DFT results

revPBE predicts that the (11-20) surface of CdSiP2 (R3m) (3.9 Å film) (remark: doubtful: it includes the strain energy of another functional's geometry) has a γ_surf of 0.18 J/m2.
PBEsol predicts that a P-on-Te substitution (next to 3 Cd and 1 Mg) in ordered Cd0.5Mg0.5Te (P3m1) ((0001)-oriented, in-plane biaxial strain of +1.6%, 1 of 18 sites doped) has an a of 4.649 Å, a c-axis lattice parameter of 7.274 Å, a ⟨d⟩ from the doped site to its 4 NNs of 2.519 Å and a lattice volume change on a per-atom basis of -1.178 %.
PBEsol predicts that the AgIn (100) surface (C2/m) (t_film = 12.2 Å) (remark: doubtful) has a density of states N(E) averaged over approximately E_F ± 0.2 eV of 0.326 states/eV per atom.
r2SCAN gives the Cu6Ni (100) surface (C2/m) (t_film = 4.1 Å) a density of states N(E) averaged over approximately E_F ± 0.2 eV of 0.440 states/eV per atom.